FO2Ru in Pnna / r2SCAN / nearest-neighbour Ru–O distance 1.85 Å / nearest-neighbour Ru–F distance 2.04 Å
NpCm2O6 in P-3m1 / r²SCAN+U / nearest-neighbour Np–O distance 2.08 Å / nearest-neighbour distance d(Cm–O) 2.35 Å